{"formula": "Al1 N1", "case": "B-O pair (B_Al–O_N), charge 0, spin 1/2, about Cs symmetry, nucleus: Al with 4 N at 1.88 to 1.93 Å and 1 B at 2.46 Å, 2.46 Å from the atom with the most spin, mean of 2 alike", "xc": "hybrid DFT (HSE06)", "²⁷Al quadrupolar coupling constant [MHz]": -2.31, "η": 0.40, "Voronoi atomic spin population ρ [electrons]": 0.067, "s contribution to the site's PAW-sphere spin magnetisation [electrons]": -0.001, "spin-up minus spin-down p occupation in the atom's PAW sphere [electrons]": 0.009, "Nd↑ − Nd↓ in the atom's PAW sphere [electrons]": 0.015}
{"formula": "alpha-Al2O3", "sg": "R-3c", "case": "Ca on Al's site next to a vacancy of O, charge +2, spin 1/2, about C1 symmetry, nucleus: Al with 6 O at 1.85 to 1.95 Å, 1.94 Å from the atom with the most spin", "xc": "PBEsol on HSE06 geometries", "²⁷Al quadrupolar coupling constant [MHz]": 3.80, "Voronoi atomic spin population ρ [electrons]": -0.004}